HfCp adsorbed on Hf/N-terminated HfN(100); optB88-vdW//rev-vdW-DF2 (remark: the same calculation in rev-vdW-DF2 missed its lab check; the program warned about an electronic state); formation energy w.r.t. Hf(s) + CH4(g) + H2(g) 5.06 eV
a-InZnO (In:Zn = 2:1), O atom (of a hydroxyl; neighbours Zn at 2.02 Å (which has 4 O), Zn at 2.13 Å (5 O), In at 2.24 Å (6 O); H at 0.982 Å; 0.98 Å from the defect) at interstitial H (charge +1; as a hydroxyl; nearest metals Zn at 2.3 Å, In at 2.6 Å, In at 2.6 Å, Zn at 2.6 Å and In at 2.9 Å); r²SCAN (remark: not checked against measurements; a learned potential made the glass; without the cell's charged background, about 0.2 eV higher per unit of positive charge; with the core hole its sign may differ); initial-state O 1s core-level shift (CLS) from the mean O binding energy in the defect-free film 0.88 eV; initial-state oxygen 1s core-electron binding energy minus that of the same atom without the defect 0.97 eV
dissociation of gaseous CHF=CF into CHFC and F, parent molecule: 1,2-difluorovinyl radical; r2SCAN-D4//ωB97X-D3(BJ) (remark: not checked against measurements); bond dissociation energy at 0 K 4.79 eV
breaking of the germanium-germanium bond in GeH2(GeH3)-GeH3 (a molecular model of germanium) by liquid water, in neat water with 3 additional explicit waters, direct route without adduct formation; LC-ωPBE-D3(BJ)/SMD//B3LYP-D4 (remark: this method missed its lab check; in ωB97M-V/SMD it lies below a neighboring minimum, so is no barrier from that side); Gibbs free energy of the second transition state (H transfer) relative to the separated reactants at 25 °C 158.7 kJ/mol
monoclinic HfO2 in P21/c, N on O's site, on the O site with 3 Hf neighbours at a mean 2.08 Å, net spin 0 μB at charge +1 and 1 μB at charge 0; HISS (remark: one charge is never the lowest (negative U); a lower electronic state was found; one vibration describes it poorly; from an extrapolated curve; such barriers missed their lab check, and real ones can be far lower); classical thermal barrier for electron capture from the 1D configuration-coordinate model, starting charge state +1 0.02 eV; Marcus activation energy for electron capture by the defect in charge state +1 0.04 eV
cubic diamond (C), substitutional silicon dopant adjacent to a substitutional nitrogen dopant, lowest-energy configuration for each charge state; DD-r2SCAN; defect relaxation volume in charge state -1 at EF = E_VBM 10.5 Å^3; ΔV_rel (q = -1, EF = EC) 9.6 Å^3; lowest (most negative or least positive) strain derivative of the formation energy among defect orientations, (001) biaxial tension, charge state -1, Fermi level at the valence band maximum -674 meV/%; max. slope of formation energy vs. (001) biaxial tensile strain across orientational variants of the defect, q = -1, EF = VBM -292 meV/%; rate of change of the formation energy with uniaxial-stress tensile strain along [110], q = -1, Fermi energy at the valence band edge, lowest value over orientations -464 meV/%; maximum strain derivative of the defect formation energy over orientations, uniaxial tension along [110], charge state -1, Fermi level at the VBM -92 meV/%
reaction Ta(N(CH3)2)3(NH2)* → Ta(N(CH3)2)2(NH2)* + N(CH3)2* on N-terminated ε-TaN(10-11); RPBE//rev-vdW-DF2 (remark: this method puts whole depositions too far uphill); energy of reaction with all species adsorbed separately -0.97 eV
unimolecular gas-phase decomposition of TeO(OH)2 to TeO(OH) + OH; r2SCAN-D4//ωB97X-D3(BJ) (remark: not checked against measurements); bond dissociation energy at 0 K 3.07 eV
gas-phase reaction Sn(NEt2)4 + NH3 → Sn(NH2)(NEt2)3 + HNEt2; PBE0-D3(BJ) (remark: not checked against measurements; the barrier from the reactants' complex may be much higher); one-step activation enthalpy at 298 K relative to the separated reactants 30.2 kJ/mol; ΔS‡ (298 K, 1 bar), one step, relative to separated reactants -165 J/(mol K)
wurtzite GaN with Hf on 6.25% of the cation sites and compensating vacancies on 2.08% of the cation sites, stress-free, one quasi-random Ga44Hf3N48 cell; r²SCAN (remark: the same calculation in r2SCAN+rVV10 missed its lab check); ordinary component of the high-frequency dielectric tensor, E ⊥ c 5.49; ion-clamped dielectric constant parallel to c 5.65
the gas-phase ion-pair formation e⁻ + SiCl(OMe) → SiCl⁺ + OCH3⁻ + e⁻; r2SCAN-D4//ωB97X-D3(BJ) (remark: not checked against measurements); thermochemical threshold at 0 K 10.64 eV
the reaction AlI* + H* → Al* + HI* on Al-terminated Al3Ti(110); r2SCAN+rVV10//rev-vdW-DF2 (remark: this method puts whole depositions too far uphill); energy of reaction with all species adsorbed separately 1.75 eV
bare Cu(111), reaction SiMe(NMe2)3 → C7H20N3Si* + H* (by C-H scission; SiMe(NMe2)3 = tris(dimethylamino)(methyl)silane), 0.88 nm² cell, gas at 10 Pa; transition-state theory on optB88-vdW//r2SCAN+rVV10 (remark: r2SCAN+rVV10 missed its lab check on sticking probabilities); kB T² d ln k/dT for the reaction from the adsorbed state at 250 °C 0.66 eV; log10 of the first-order rate constant for reaction of the adsorbed species, in s⁻¹, at 250 °C 8.3; log10 of the rate constant of the reverse reaction in s⁻¹ at 250 °C 9.4; base-10 logarithm of the reactive sticking coefficient, 250 °C -5.3
isolated system of one neutral beryllium atom and one neutral chromium atom, lowest-energy electronic solution found, classical scattering integral over the repulsive part of the pair potential, energy as ECM; scalar-relativistic PBE0 (remark: not checked against measurements); σMT(E = 100 eV) 1.70 Å²; σMT(E = 300 eV) 0.892 Å²; σMT(E = 1000 eV) 0.364 Å²; σMT(E = 3000 eV) 0.141 Å²
amorphous form of InGaZnO4, O atom (bonded to 2 Ga and 1 Zn; 2.67 Å from the defect) at an O vacancy (charge +2; the missing O was bonded to 1 Ga and 2 Zn; nearest metals Zn at 2.3 Å, Zn at 3.0 Å, Ga at 3.4 Å, Zn at 3.5 Å and Ga at 3.6 Å); r²SCAN (remark: such values missed their lab check; a learned potential made the glass; includes a lasting rearrangement of the glass); C_Q (e²qQ/h) of ¹⁷O 5.03 MHz; asymmetry ηQ of the quadrupole coupling tensor 0.52
CH3F_ad → CH3_ad + F_ad on TiSi2(021) (C49 phase, Si termination, axes b > c > a); optB88-vdW//rev-vdW-DF2 (remark: not checked against measurements); energy of reaction with all species adsorbed separately -2.46 eV